DFT results

* CoPdNi in P3m1: PBEsol a-axis lattice constant 2.590 angstrom, cell length c 6.197 angstrom
* Ti₂C (titanium carbide) in Fd3̄m, No. 227: PBEsol a-axis lattice constant 8.548 angstrom [lab value: a = 8.6 Å (ordered carbon vacancies, 33 at.% C)]
* intermetallic PtHgIn in P3m1, No. 156, Cd_In defect (site 3 of 3), on 1 of 12 sublattice sites: PBEsol a-axis lattice constant 4.511 angstrom, cell length c 10.99 angstrom, mean distance between the dopant and its 4 nearest neighbours 2.817 angstrom, relative change in volume per atom -0.053 %
* Si₃Ge₃N₈ in Cc, No. 9: PBEsol a-axis lattice constant 7.967 angstrom, b-axis lattice constant 13.87 angstrom, cell length c 5.792 angstrom, angle β between the conventional lattice vectors a and c 90.60 deg
* NiSi (nickel silicide), slab cut parallel to the (001) plane, thickness t ≈ 9 Å: PBEsol a-axis lattice constant 4.469 angstrom, b-axis lattice constant 4.469 angstrom, ⟨d_NN⟩ 2.310 angstrom, thickness t measured between outermost atomic centres 7.633 angstrom
* NbMoS₄ (niobium molybdenum sulfide) in C2/m, No. 12: PBE+D3(BJ) a-axis lattice constant 24.39 angstrom, b-axis lattice constant 3.232 angstrom, cell length c 5.603 angstrom, D_calc 4.897 g cm⁻³, ⟨d_NN⟩ 2.416 angstrom, angle β between the conventional lattice vectors a and c 103.1 deg
* BiScSTe₂, two-dimensional crystal: r²SCAN a-axis lattice constant 4.117 angstrom, thickness t measured between outermost atomic centres 6.813 angstrom
* InGaAl₂O₆ (indium gallium aluminum oxide) in R3, No. 146, Si_Al defect (site 2 of 2), on 1 of 8 sublattice sites: PBEsol a-axis lattice constant 5.050 angstrom, cell length c 13.43 angstrom, mean distance between the dopant and its 6 nearest neighbours 1.837 angstrom, relative change in volume per atom 0.663 %
* intermetallic PtZnGa₂Al₂ in R3m, No. 160: PBEsol a-axis lattice constant 4.186 angstrom, cell length c 20.60 angstrom, D_calc 7.234 g cm⁻³, ⟨d_NN⟩ 2.536 angstrom, smallest interatomic separation 2.483 angstrom
* Al₂NP in P3m1, No. 156: PBEsol a-axis lattice constant 3.461 angstrom, cell length c 5.788 angstrom, D_calc 2.737 g cm⁻³, ⟨d_NN⟩ 2.029 angstrom, smallest interatomic separation 1.904 angstrom
* Mg3AsSb in Pm, Si substituting for As, 1 in 6: PBEsol a-axis lattice constant 4.273 angstrom, b-axis lattice constant 4.649 angstrom, cell length c 6.584 angstrom, mean distance between the dopant and its 6 nearest neighbours 2.616 angstrom, relative change in volume per atom -0.264 %
* Sr₃CaSi₈ (strontium calcium silicide) in R32, No. 155: r²SCAN a-axis lattice constant 9.165 angstrom, cell length c 11.30 angstrom
* CoNi₃Si₈ (cobalt nickel silicide) in Fmmm, No. 69: PBE a-axis lattice constant 7.637 angstrom, b-axis lattice constant 7.637 angstrom, cell length c 10.84 angstrom
* ZrGeSi in C2/c: PBEsol a-axis lattice constant 5.135 angstrom, b-axis lattice constant 8.745 angstrom, cell length c 5.192 angstrom, D_calc 6.289 g cm⁻³, ⟨d_NN⟩ 2.680 angstrom, angle β between the conventional lattice vectors a and c 119.6 deg
* Zr₃TiN₄ (zirconium titanium nitride) in Pmmm, No. 47: PBE a-axis lattice constant 3.198 angstrom, b-axis lattice constant 4.529 angstrom, cell length c 6.394 angstrom
* alpha-Li₃Sb: PBEsol a-axis lattice constant 4.654 angstrom, cell length c 8.278 angstrom, D_calc 3.050 g cm⁻³, ⟨d_NN⟩ 2.688 angstrom, average distance between Sb and its 11 nearest neighbours 2.880 angstrom [lab value: a = 4.701 Å (α, hexagonal), density 2.96 g/cm³ (α, Na3As type, high-temperature modification)]
* SnSi₅ (tin silicide) in C2/m, No. 12, Sb_Sn defect, on 1 of 6 sublattice sites: LDA a-axis lattice constant 13.09 angstrom, b-axis lattice constant 3.937 angstrom, cell length c 11.21 angstrom, mean distance between the dopant and its 4 nearest neighbours 2.569 angstrom, relative change in volume per atom -0.274 %
* 2H-NbSe2 in P63/mmc: r2SCAN+D3(BJ) a-axis lattice constant 3.460 angstrom, cell length c 12.55 angstrom, D_calc 6.405 g cm⁻³, ⟨d_NN⟩ 2.596 angstrom, average layer spacing d_avg 6.274 angstrom [lab value: a = 3.45, c = 12.54 Å (X-ray diffraction), density 6.3 g/cm³]
* BaTe, (110) film, about 10 Å thick: PBEsol a-axis lattice constant 4.917 angstrom, b-axis lattice constant 6.954 angstrom, ⟨d_NN⟩ 3.353 angstrom, thickness t measured between outermost atomic centres 7.330 angstrom
* HfTaSi in Pnma: PBEsol a-axis lattice constant 6.915 angstrom, b-axis lattice constant 3.571 angstrom, cell length c 8.363 angstrom, D_calc 12.46 g cm⁻³, ⟨d_NN⟩ 2.628 angstrom, smallest interatomic separation 2.577 angstrom
* Ga4Se3S in P3m1: PBE+D3(BJ) a-axis lattice constant 3.739 angstrom, cell length c 15.72 angstrom
* Ti₄C₃N in Pm3̄m, No. 221: PBEsol a-axis lattice constant 4.271 angstrom
* Be2Cu in Fd-3m, Pd substituting for Cu, 6.25% Pd: PBE a-axis lattice constant 6.037 angstrom, mean distance between the dopant and its 16 nearest neighbours 2.546 angstrom, relative change in volume per atom 0.746 %
* Co3Cu2 in C2/m: PBEsol a-axis lattice constant 7.832 angstrom, b-axis lattice constant 3.483 angstrom, cell length c 5.548 angstrom, D_calc 9.374 g cm⁻³, ⟨d_NN⟩ 2.432 angstrom, angle β between the conventional lattice vectors a and c 134.7 deg
* SnSi₃ (tin silicide) in P3m1, No. 156: PBEsol a-axis lattice constant 4.015 angstrom, cell length c 6.671 angstrom, D_calc 3.619 g cm⁻³, ⟨d_NN⟩ 2.418 angstrom, average distance between Sn and its 4 nearest neighbours 2.542 angstrom
* MgZnO2 in P4/mmm: PBEsol a-axis lattice constant 3.004 angstrom, cell length c 4.238 angstrom, D_calc 5.283 g cm⁻³, ⟨d_NN⟩ 2.119 angstrom, smallest interatomic separation 2.119 angstrom
* intermetallic SrHg in R3̄m, No. 166: PBEsol a-axis lattice constant 5.544 angstrom, cell length c 6.792 angstrom, D_calc 7.942 g cm⁻³, ⟨d_NN⟩ 3.395 angstrom, average distance between Sr and its 8 nearest neighbours 3.395 angstrom
* O3-type NaCrS₂, Br_S defect, on 1 of 14 sublattice sites: r²SCAN a-axis lattice constant 3.613 angstrom, cell length c 19.40 angstrom, mean distance between the dopant and its 3 nearest neighbours 2.741 angstrom, relative change in volume per atom 2.316 %
* LiInO₂ (lithium indium oxide) in I4₁/amd, No. 141, Zn_In defect, on 1 of 8 sublattice sites: PBE a-axis lattice constant 4.356 angstrom, cell length c 9.424 angstrom, mean distance between the dopant and its 6 nearest neighbours 2.111 angstrom, relative change in volume per atom -1.837 %
* NbCoSn in I-4m2, Fe substituting for Co, under -1.5% of biaxial strain in the (001) plane, 1 in 8: PBEsol a-axis lattice constant 4.103 angstrom, cell length c 5.964 angstrom, mean distance between the dopant and its 8 nearest neighbours 2.530 angstrom, relative change in volume per atom 0.242 %
* ScAlN2 in R-3m, under +2% of biaxial strain in the (0001) plane ({111} on the underlying cubic axes): LDA a-axis lattice constant 3.062 angstrom, cell length c 29.09 angstrom
* HfTi₄C₂N₃ in Cm, No. 8: PBE a-axis lattice constant 10.22 angstrom, b-axis lattice constant 3.082 angstrom, cell length c 7.540 angstrom